DFT results

With DFT-r2SCAN, we obtain for orthorhombic NaLuMn2O6 (space group Pmn21, No. 31) a magnetic moment per atom of 0.60 μ_B/atom.